Calculated properties

crystal; symmetry; theory; remark; volume [Å³ per atom]
Ti2PdNiSi4; Pm; MACE-MPA-0 (machine-learned potential); doubtful: it relaxed to a cell whose proportions differ from the given one's by over 8%; 14.7